Computed values

With HSE06, we obtain for near-interfacial V_O defect with one Cl atom added, a-HfO2 on a-InGa3Zn2O8 (0.7 Å into the amorphous InGa3Zn2O8 from interface 1) (remark: one site in one model; shallow levels aren't counted) a q for E_VBM ≤ EF ≤ E_CBM in a-InGa3Zn2O8 of 1 e.